{"compound": "w-Al0.67Sc0.33N:Ga with Ga at 8.33% of cation sites", "system": "(0001) epitaxial film, 0% biaxial strain, alloy modeled by one Al28Sc16Ga4N48 SQS", "method": "DFT (PBEsol)", "remark": "the same calculation in r2SCAN+rVV10 missed its lab check", "optical permittivity perpendicular to c": 5.50, "optical permittivity along c": 5.81}
{"compound": "amorphous 2:1:1 indium-gallium-zinc oxide", "system": "O atom (bonded to 2 In and 1 Ga; 3.38 Å from the defect) at interstitial H (charge -1; as H on metal; nearest metals In at 1.9 Å, In at 1.9 Å, In at 2.9 Å, Zn at 3.3 Å and Ga at 3.4 Å)", "method": "r2SCAN meta-GGA", "remark": "not checked against measurements; a learned potential made the glass; usually not the lowest form at this charge; without the cell's charged background, about 0.2 eV higher per unit of positive charge; with the core hole its sign may differ", "initial-state O 1s binding-energy shift (relative to its element's mean in the defect-free film) [eV]": -0.51, "initial-state O 1s binding-energy shift (relative to the same atom without the defect) [eV]": -0.40}
{"compound": "interstitial H near the interface of amorphous Al2O3 on β-Ga2O3(-201)", "system": "depth of 1.2 Å in amorphous Al2O3 from interface 2, 1 O neighbor(s) in charge state +1, 1 Ga neighbor(s) in charge state -1", "method": "r2SCAN meta-GGA", "remark": "one site in one model; one charge is only metastable; the same calculation in HSE06 missed its lab check", "transition level above valence band of β-Ga2O3 (+1/0) [eV]": 4.77, "transition level above valence band of β-Ga2O3 (+1/-1) [eV]": 3.10}
{"compound": "AlCl adsorbate on the Al/Sc-terminated Al3Sc(111) facet", "method": "detailed balance with unit sticking on RPBE//rev-vdW-DF2", "remark": "the same calculation in rev-vdW-DF2 missed its lab check on binding energies", "log10 of the desorption rate constant in s⁻¹ (200 °C)": -2.7, "log10 of the desorption rate constant in s⁻¹ (300 °C)": 0.5, "log10 of the desorption rate constant in s⁻¹ (400 °C)": 2.7}
{"compound": "beta-silicon nitride", "system": "Ti at an interstitial site, charge +2, spin 1, about S6 symmetry, nucleus: N with 3 Si at 1.73 to 1.75 Å, 3.25 Å from the atom with the most spin, mean of 6 alike", "method": "DD-PBE0 on HSE06 geometries", "isotropic ¹⁴N hyperfine coupling a [MHz]": 0.66, "axial ¹⁴N hyperfine coupling b (A∥ = a + 2b) [MHz]": 0.32, "quadrupole coupling eQVzz/h of ¹⁴N [MHz]": -2.21, "net spin on the atom (in its Voronoi cell) [electrons]": 0.010}
{"compound": "Ru_6 on TiN(111) with the next N plane completely substituted by O", "system": "lowest-energy structure found, unreacted with the surface", "method": "r2SCAN+rVV10", "remark": "this method missed its lab check; rests on an intact structure that is metastable against reacting with the surface; an idealized termination", "energy to split into adsorbed clusters of 4 and 2 atoms [eV]": 4.61}
{"compound": "amorphous Al2O3 film surface with an areal OH density of 7.2/nm²", "system": "bis(tert-butylimido)bis(dimethylamido)molybdenum adsorbed, 2.22 nm² supercell, gas pressure 10 Pa", "method": "transition-state theory on ωB97M-V//r2SCAN+rVV10", "remark": "not checked against measurements; includes a surface proton's move; one patch of a glass that a learned potential made; the slab has a lower form", "log10 of the equilibrium fractional coverage by the intact molecule, ignoring reactions (250 °C)": -3.9}
{"compound": "wurtzite AlN with Gd on 33.3% of the cation sites", "system": "stress-free, one quasi-random Al32Gd16N48 cell", "method": "DFT (PBEsol)", "remark": "the same calculation in r2SCAN+rVV10 missed its lab check", "electromechanical coupling kt² [%]": 11.7}
{"compound": "baddeleyite-type hafnium dioxide", "system": "Cd replacing Hf, total spin moment of 0 μB in the 0 charge state and 1 μB in the -1 charge state", "method": "HSE06 hybrid DFT", "remark": "one charge is never the lowest (negative U)", "transition level above valence band (0/-1) [eV]": 1.52, "transition level below conduction band (0/-1) [eV]": 4.20}
{"compound": "gas-phase reaction InCl3(OMe2) → InCl3 + Me2O", "method": "CCSD(T)//PBE0-D3(BJ)", "bond dissociation enthalpy at 298 K [kJ/mol]": 102.0}
{"compound": "•Al≡N3 center near the Si3N4 interface with polar Al0.25Ga0.75N surfaces", "system": "0.7 Å into the Al0.25Ga0.75N from interface 1, the metal face, (0001), of Al0.25Ga0.75N against Si3N4, total charge 0, reaction: among the atoms of Al-H + HF, a step that breaks Al-H and N-H and forms H-H", "method": "HISS", "remark": "one path at one site in one model; not checked against measurements", "energy of the initial state relative to the neutral passivated site alone and HF in the gas [eV]": -0.69, "energy of the final state relative to the neutral passivated site alone and HF in the gas [eV]": -0.89, "reaction energy from separated reactants to separated products [eV]": -1.82}
{"compound": "am-InGaZnO4 with a surface OH concentration of 6.9 per nm²", "system": "surface Ga atom (bonded to 4 O, and to Cl of the adsorbate; 1.0 Å below the adsorbate-free surface's top heavy atom) beside the adsorbed product of the step O-H* + TiCl4 → O-TiCl3* + HCl, θ = 0.86 nm⁻²", "method": "r2SCAN ΔSCF on r2SCAN+rVV10 geometries", "remark": "its lab check passed, but had no case like this; one small patch, and a learned potential made the glass; the surface is metastable, as it has a lower form; the product may have lower forms", "core-level Ga 2p3/2 binding-energy shift (relative to the substrate's own line) [eV]": 0.58, "initial-state part of the Ga 2p3/2 shift (relative to the substrate's own line) [eV]": 0.28, "final-state (screening) part of the Ga 2p3/2 shift (relative to the substrate's own line) [eV]": 0.30}
{"compound": "added Sc atom in a-Si3N4", "system": "mean over the most stable site of each cell", "method": "r2SCAN meta-GGA", "remark": "not checked against measurements; a learned potential made the glass; the guest binds to a flaw of the glass in some cells; charge or spin leaves the guest in some cells", "transition level above valence band (+1/0) [eV]": 2.24}
{"compound": "SiClF2* → SiF2* + Cl* on the Si-terminated Mo3Si(110) surface", "method": "rev-vdW-DF2", "remark": "not checked against measurements", "reaction energy (each species adsorbed separately) [eV]": 0.35}
{"compound": "an isolated pair of neutral Si and Hf atoms", "system": "lowest electronic state found, relative to the separate atoms", "method": "scalar-relativistic MP2", "remark": "not checked against measurements; lacks spin-orbit coupling, which matters here", "interaction energy (1.5 Å apart) [eV]": 11.73, "interaction energy (1.8 Å apart) [eV]": 0.967}
{"compound": "isolated Ni⁰–I⁰ atom pair", "system": "lowest electronic state found, head-on collision, vs. center-of-mass energy", "method": "scalar-relativistic PBE0", "remark": "not checked against measurements", "distance of closest approach (at 1 eV) [Å]": 1.798, "distance of closest approach (at 3 eV) [Å]": 1.719, "distance of closest approach (at 10 eV) [Å]": 1.557, "distance of closest approach (at 30 eV) [Å]": 1.349, "distance of closest approach (at 100 eV) [Å]": 1.091, "distance of closest approach (at 300 eV) [Å]": 0.869}
{"compound": "wurtzite GaN with Ca on 4.17% of the cation sites and Hf on 4.17% of the cation sites", "system": "stress-free, one quasi-random Ga44Ca2Hf2N48 cell, uniform polarization reversal through the layered hexagonal structure", "method": "HSE06 on r2SCAN+rVV10 geometries", "remark": "not checked against measurements", "switching barrier [meV per formula unit]": 414.9}
{"compound": "gaseous ReCl(CO)5", "method": "PBE0-D3(BJ)", "dipole moment [D]": 2.78, "HOMO energy [eV]": -7.33, "calculated HOMO-LUMO gap [eV]": 4.77, "zero-point energy [kJ/mol]": 115.8, "standard entropy at 298 K [J/(mol K)]": 477, "harmonic wavenumber of the strongest infrared band [cm-1]": 2142}
{"compound": "reaction Ni(acac)2(g) + 2 SiH3CH3(g) → NiSi2(s) + 2 CH3C(O)CHCCH2(g) + 2 HCHO(g) + 5 H2(g)", "system": "acac: acetylacetonate", "method": "CCSD(T) with measured sublimation enthalpies and rev-vdW-DF2's formation energy of the solid", "reaction enthalpy at 298 K [eV]": 5.55}
{"compound": "HN(CH3)2* dissociation to N(CH3)2* + H* over Si-precovered, Si-terminated tetragonal MoSi2(112) (14.5 adatoms/nm²)", "system": "in-plane cell area 1.24 nm²", "method": "optB88-vdW//rev-vdW-DF2", "remark": "the same calculation in rev-vdW-DF2 missed its lab check on clean surfaces' barriers; the surface itself rearranges; the layer rearranges into a higher form than its reference, and a lower one may exist; the layer is metastable", "activation barrier from the adsorbed reactant [eV]": 0.78}
{"compound": "the gas-phase ligand exchange Rh(C2H4)2(acac) + Al(CH3)3 → Rh(C2H4)2(CH3) + Al(acac)(CH3)2", "system": "acac: acetylacetonate", "method": "PBE0-D3(BJ)//ωB97X-D3(BJ)", "remark": "not checked against measurements", "reaction enthalpy at 298 K [kJ/mol]": -90.1}
{"compound": "the transition state in the aqueous oxidation of the Si-Si bond of SiH(SiH3)2-SiH3 (a cluster model of silicon) by HOCl", "system": "3 further explicit waters, etchant at 1 mol/L, one-step oxidation; at this point: 2 Si-O bonds form, Si-Si breaks and O-Cl breaks", "method": "B3LYP-D4/C-PCM", "Si-Si distance (bond to the leaving group) [Å]": 2.430, "magnitude of the imaginary frequency [cm-1]": 340, "Si-O distance (forming bond) [Å]": 2.715, "angle between the forming bond and the bond to the leaving group [degrees]": 42}
{"compound": "silver in place of an tantalum atom in amorphous Ta4N", "system": "mean value over the sites sampled", "method": "RPBE on r2SCAN geometries", "remark": "not checked against measurements; a learned potential made the glass", "substitution energy (against bulk Ag and bulk Ta) [eV]": 1.73}
{"compound": "isolated Ne⁰–Ru⁰ atom pair", "system": "lowest-lying state found, unrestricted orbitals", "method": "scalar-relativistic MP2", "remark": "unlike r2SCAN's", "net number of unpaired spins (0.25 Å apart)": 0.00, "net number of unpaired spins (0.3 Å apart)": 0.00}
{"compound": "SiClI* → SiI* + Cl* on the Si-terminated NbSi2(10-12) surface", "method": "harmonic transition-state theory on RPBE//rev-vdW-DF2", "remark": "a pose with a barely broken bond is lower", "log10 of the backward rate constant in s⁻¹ (300 °C, per site at unit coverages)": 2.7}
{"compound": "gas-phase dissociation Mo(CO)4(NMe3) → Mo(CO)4 + NMe3", "method": "PBE0-D3(BJ)//ωB97X-D3(BJ)", "remark": "not checked against measurements", "bond dissociation energy at 0 K [eV]": 1.41}
{"compound": "gas-phase reaction Ru(CO)4(PEt3) → Ru(CO)3(PEt3) + CO", "method": "a collision-limit estimate on ωB97M-V//PBE0-D3(BJ)", "remark": "not checked against measurements", "log10 of an upper bound on the high-pressure rate constant in s⁻¹ (200 °C)": 3.0, "log10 of an upper bound on the high-pressure rate constant in s⁻¹ (300 °C)": 5.6, "log10 of an upper bound on the high-pressure rate constant in s⁻¹ (400 °C)": 7.5}
{"compound": "post-reactive complex for RuOF4 + AlCl3 → RuOClF3 + AlCl2F (ligand exchange, gas phase)", "system": "spin multiplicity 1", "method": "ωB97X-D3(BJ)", "Ru-F distance (bond that the reaction breaks) [Å]": 2.17, "Ru-F Mayer bond order (bond that the reaction breaks)": 0.35, "Al-Cl distance (bond that the reaction breaks) [Å]": 3.60, "Al-Cl Mayer bond order (bond that the reaction breaks)": 0.00, "Ru-Cl distance (bond that the reaction forms) [Å]": 2.22, "Ru-Cl Mayer bond order (bond that the reaction forms)": 1.13}
{"compound": "Sb_4 on Si(111):CH3, one CH3 per outermost Si atom", "system": "lowest-energy structure found, unreacted with the surface", "method": "HSE06+D3(BJ)//r2SCAN+rVV10", "remark": "the same calculation in r2SCAN+rVV10 missed its lab check", "binding energy per atom against isolated adatoms (positive if bound) [eV]": 2.22, "binding energy per atom against free atoms (positive if bound) [eV]": 2.43, "energy to split into adsorbed clusters of 2 and 2 atoms [eV]": 3.42}
{"compound": "transition state of the gas-phase reaction Zr(N(CH3)2)4 + SiH3NHSiH3 → Zr(N(SiH3)2)(N(CH3)2)3 + HN(CH3)2", "system": "singlet path; second reactant: a molecular model of an imide bridge; surface modeled: silicon nitride", "method": "ωB97X-D3(BJ)", "Zr-N distance (breaking bond) [Å]": 2.22, "Zr-N Mayer bond order (breaking bond)": 0.61, "H-N distance (breaking bond) [Å]": 1.20, "H-N Mayer bond order (breaking bond)": 0.53, "Zr-N distance (forming bond) [Å]": 2.43, "Zr-N Mayer bond order (forming bond)": 0.37}
{"compound": "Ti-N bond breaking by aqueous H3PO4 etchant on surface-oxidized Ti nitride (surface cluster model Ti(OH)3-NH2)", "system": "pathway other than the lowest located, new ligand first coordinates at the metal center, 3 additional waters treated explicitly, 1 molar etchant", "method": "ωB97M-V/SMD//B3LYP-D4", "remark": "this method missed its lab check; the metal has fewer neighbors than in many solids, so may react far more easily than its film; the metal may hold too few waters; ωB97M-V's barriers on metals are below measured ones", "Gibbs energy barrier at 25 °C (largest rise from the reactants or any minimum reached first) [kJ/mol]": 51.4}
{"compound": "(111) orthorhombic Rh2Si surface", "space_group": "Pnma", "system": "outer planes as cut: Rh/Si/Si/Rh at depths of 0.0/0.6/0.8/0.9 Å, axes: 5.5 × 3.9 × 7.4 Å", "method": "RPBE//rev-vdW-DF2", "remark": "not checked against measurements", "surface energy (at mid-range chemical potentials) [J/m²]": 1.74}